Computed values

PET-OMAD-S (machine-learned potential) predicts that LiCuBr$_2$ (Pmn2$_1$) has a volume of 23.0 Å³ per atom.
DFT-PBEsol predicts that a two-dimensional (2D) nanosheet of GeS (uniaxial ΔL/L$_0$ = +1.2% along the in-plane direction orthogonal to a shortest lattice vector) (remark: without LO-TO splitting) has a top optical phonon of 337 cm⁻¹.
EAM (force field) predicts that Fe$_4$Co$_2$PtNi (C2/m) has a shear modulus (Hill average) of 41.36 GPa, a Young's modulus (Hill average) of 114.1 GPa, a Poisson's ratio (Hill average) of 0.379, a longitudinal speed of sound in a polycrystal of 4.450 km/s, a transverse speed of sound in a polycrystal of 1.964 km/s and an elastic Debye temperature of 292.3 K.
DFT-PBE gives ordered Ta$_{0.25}$Nb$_{0.75}$Te$_2$ (P2/m) a density of states within about 0.4 eV of the Fermi level of 0.642 states/eV per atom.